At the r²SCAN+rVV10 level, rhombohedral SrCr4Se8 (space group R-3m, #166) shows a largest phonon frequency in the Brillouin zone of 273 cm⁻¹, a mean phonon frequency of 156 cm⁻¹, a first-moment Debye temperature of 299 K, a largest phonon band gap of 14 cm⁻¹, a ZPE of 29.0 meV atom⁻¹ and a constant-volume specific heat (Cv, 298 K) of 0.331 J g⁻¹ K⁻¹.

At the r²SCAN level, rhombohedral AgZnF6 (space group R-3, #148) shows a largest phonon frequency in the Brillouin zone of 591 cm⁻¹, a maximum ω_LO(Γ) of 585 cm⁻¹, a mean phonon frequency of 258 cm⁻¹, a first-moment Debye temperature of 495 K, a largest phonon band gap of 26 cm⁻¹ and a ZPE of 48.0 meV atom⁻¹.